Computed values

Calculations on Co2ZrPt2 intermetallic (I4/mmm) with PBEsol yield a magnetic moment of 0.63 Bohr magnetons per atom.
Calculations on Ga2AlP2As (P3m1) with HSE06@PBE yield a calculated direct band gap of 1.972 eV.
With MACE-MPA-0+D3(BJ) (machine-learned potential), we obtain for ordered In0.75Ga0.25P (P-4m2) (under biaxial strain of -0.8% in the (001) plane) a lowest q = 0 optical phonon frequency ν_opt (minus sign if imaginary) of 60.34 cm-1.
Calculations on ScHf2Nb intermetallic (Pmm2) (+1.5% biaxial strain in (001), no Poisson relaxation) with PBE yield an average nearest-neighbor distance of 3.087 Å, a shortest center-to-vertex distance in the Hf coordination polyhedron of 3.060 Å and a distance from hafnium to the furthest atom in its first coordination sphere of 3.290 Å.